Computed values

With r2SCAN+rVV10, we obtain for the reaction [C6H4N3]* + MoO2Cl2 → Cl* + [C6H4N3]MoO2Cl* at a full inhibitor layer of benzotriazole (bound by benzotriazole → C6H4N3* + ½ H2; 5.0 per nm²), less one molecule per cell, on bare TiN(100) (1.78 nm² cell) (remark: not checked against measurements; an unconfirmed saddle; its electronic state is in doubt) an activation barrier from the adsorbed state of 1.35 eV.